Calculated properties

orthorhombic Pd<sub>2</sub>Sr<sub>2</sub>Ba in Cmc2<sub>1</sub> / HSE06 hybrid DFT / calculated bandgap energy: 0.00 eV
tetragonal CsF<sub>2</sub> in I4/mmm / HISS+SOC / calculated bandgap energy: 0.00 eV
tetragonal CoRuLaB<sub>2</sub> in I-4m2 / HSE06 hybrid DFT / calculated bandgap energy: 0.00 eV
tetragonal CuHfSiAs in P4/nmm, (100) facet, 7.2 Å slab / DFT (PBEsol) / calculated bandgap energy: 0.00 eV